Simulation summary

Q: What does r2SCAN give for Mn3 Mo1 N4 (I-42m)?
A: The bulk modulus is 127 GPa.